According to r2SCAN+rVV10 with HSE06 band edges, a native Te interstitial in Cd₄Te₃S in Pmm2, #25 has a number of unpaired electrons (q = +1) of 1 and a number of unpaired electrons (q = 0) of 0.00. According to r²SCAN, La2Zn2O5 in Pnma has an energy above the convex hull of 52 meV per atom, an atomisation energy per atom of 5.50 eV atom⁻¹ and a density of 6.49 g/cm³. At the r2SCAN+rVV10 level, Mg2SCl2 in P-3m1 shows a calculated band gap Eg of 4.67 eV. At the HSE level, a defect pair of In-site W and In-site Sn in IGZO in P2/m, #10 (an ordered alloy) (remark: Sn_In–W_In(+4) may not be converged; W_In(+3) may not be converged) shows a binding energy Eb for Sn_{In}[+] + W_{In}[3+] ⇌ (Sn_{In}-W_{In})[4+] (positive = bound) of -0.88 eV. At the r²SCAN level, the (10-1) surface of CuPt2S4 in P2/m (ending in Cu over 2 S) shows a workfunction of 5.29 eV. At the r2SCAN+rVV10 with HSE06 band edges level, Cl-site S in rubidium hexachloroplatinate(IV) in Fm-3m, #225 (in the growth that favours it most) shows a formation energy ΔEf with the Fermi level at the center of the bandgap of 2.11 eV. At the HSE level, a defect pair of a H interstitial and a Ga vacancy in monoclinic gallium(III) oxide (remark: v_Ga–H_i(+2) can rearrange into a lower defect; the host may rearrange around v_Ga–H_i(+2); the host may rearrange around v_Ga–H_i(+1); v_Ga–H_i can rearrange into a lower defect) shows a (+/2+) double donor level above the valence band of 0.95 eV and a (+/2+) double donor level below the conduction band of 3.23 eV. According to r²SCAN, a (010) slab of CuAuF₅ in P-1, #2 (half a layer of Au termination above F) has an outward relaxation of surface Au atoms relative to the slab center of -0.89 angstrom. According to r2SCAN with HSE06 band edges, N-site C in Sr₂TaN₃ in C2/c, #15 (site 4e at 0 0.58 0.25) (remark: further charges may be stable) has a number of unpaired electrons (q = +3) of 2 and a number of unpaired electrons (q = -1) of 0.00. At the HSE level, a (101) slab of Cs₂PdI₂Br₄ in I4/mmm, #139 (I termination above I, from the bulk band edges) shows an ionisation energy of 6.43 eV. At the HSE level, Cl on O's site in Y3BiO7 in P-1 (site 2i at 0.07 0.65 0.62) shows a (−/+) transition level above the valence band of 1.81 eV and a (−/+) transition level below the conduction band of 1.24 eV. At the r²SCAN level, a (010) slab of alpha-lanthanum metaborate (2 B termination above 2 O, from the bulk band edges) shows an electron affinity (EA) of 1.94 eV. At the r2SCAN+rVV10 with HSE06 band edges level, In on Cd's site in defect chalcopyrite CdAl2Te4 in I-4 shows a (0/+) donor level above the valence band of 1.85 eV, a (0/+) donor level below the conduction band of 0.72 eV, a (−/0) acceptor level above the valence band of 1.94 eV and a (−/0) acceptor level below the conduction band of 0.63 eV. At the r²SCAN level, the (210) surface of Ba2MgSeO6 in Fm-3m (ending in half a plane of Ba2O2 over O) shows an outward relaxation of surface Ba atoms relative to the slab center of -0.11 angstrom and an outward relaxation of surface O atoms relative to the slab center of 0.05 angstrom. At the HSE level, a defect pair of Sc-site Mg and O-site F in cubic scandia shows a binding energy Eb for F_{O}[+] + Mg_{Sc}[0] ⇌ (F_{O}-Mg_{Sc})[+] (positive = bound) of 0.26 eV and a binding energy Eb for F_{O}[+] + Mg_{Sc}[−] ⇌ (F_{O}-Mg_{Sc})[0] (positive = bound) of 0.52 eV. At the r²SCAN level, a neutral Nb vacancy in AlB2-type niobium diboride in P6/mmm, #191 (Nb-rich) shows a formation energy E_f of 1.32 eV. At the r²SCAN level, a (010) slab of La₄RuAu₃ in Pm, #6 (La₂Au₂ termination above La₂RuAu and, on the other side, La₂RuAu termination above La₂Au₂) shows a mean surface energy γ of 0.91 J/m^2 and a tensile surface stress averaged over both faces and all in-plane directions of 0.8 N/m. According to r²SCAN, the (101) surface of Y2BiO2 in I4/mmm (ending in half a plane of Bi over O) has a direction-averaged surface stress (tensile positive) of 0.8 N/m. According to r²SCAN, a self-localized hole in chalcopyrite BeSnP₂ (remark: no self-trapped carrier was found) has a self-trapping energy of 0.00 eV. At the r2SCAN+rVV10 with HSE06 band edges level, Br-site Te in Ta₃SBr₇ in Cm, #8 (site 2a at 0.44 0 0.27) shows a number of unpaired electrons (q = +1) of 0.00, a number of unpaired electrons (q = 0) of 1 and a number of unpaired electrons (q = -1) of 0.00. At the PBE0 level, Al on Hf's site next to La on Hf's site in HfZrO4 in Pc (an ordered alloy) shows a binding energy Eb for Al_{Hf}[−] + La_{Hf}[−] ⇌ (Al_{Hf}-La_{Hf})[2−] (positive = bound) of 0.18 eV. According to r2SCAN with HSE06 band edges, N on O's site in M'-YTaO4 in P2/c (site 4g at 0.27 0.44 0.99) (remark: further charges may be stable) has a (−/0) acceptor level above the valence band of 1.93 eV and a (−/0) acceptor level below the conduction band of 3.74 eV. According to r2SCAN with HSE06 band edges, a H interstitial in tetragonal zircon BVO in I4₁/amd, #141 (in the growth that favours it most) (remark: further charges may be stable) has an E_f(q = +1, EF = E_VBM) of -1.71 eV, an E_f(q = 0, EF = E_VBM) of 1.05 eV and an E_f(q = -1, EF = E_VBM) of 5.23 eV. At the HSE level, O-site F in strontium nitrate in Pa-3, #205 shows a (0/+) donor level above the valence band of 2.12 eV, a (0/+) donor level below the conduction band of 3.76 eV, a (−/0) acceptor level above the valence band of 2.69 eV and a (−/0) acceptor level below the conduction band of 3.19 eV.